* monoclinic In4GaBSb6 in Cm, monoclinic: rSCAN (remark: doubtful: it includes the strain energy of another functional's geometry) formation energy 0.0 eV/atom
* IrCo7 in Fmmm: PET-OMat-S (machine-learned potential) formation energy 0.0 eV/atom
* tetragonal Na2CoV2O7 in P-421m, tetragonal: PBE+U formation energy -2.2 eV/atom
* orthorhombic In2Al2N3P in Pmm2, orthorhombic: GGA-PBE (remark: doubtful: it includes the strain energy of another functional's geometry) formation energy -0.4 eV/atom
* orthorhombic InGaAsSb in Pmm2, orthorhombic: GGA-PBE formation energy -0.2 eV/atom
* tetragonal Fe2PtNi5 in P4/mmm, tetragonal: GGA-PBEsol formation energy -0.1 eV/atom
* PbSiCO in P3m1: rev-vdW-DF2 formation energy -0.5 eV/atom
* cubic Na6Te2O8FCl in Fm-3m, cubic: GGA-PBEsol formation energy -1.6 eV/atom
* BTaO4 in I41/amd: SevenNet-0 (machine-learned potential) formation energy -2.7 eV/atom
* rhombohedral Li2BiNbO6 in R-3, rhombohedral: MACE-MPA-0 (machine-learned potential) formation energy -2.0 eV/atom
* rhombohedral Rb4CdAsP in R3m, rhombohedral: GGA-PBEsol formation energy -0.3 eV/atom
* TaWNi6 in P-6m2: GGA-PBEsol formation energy -0.2 eV/atom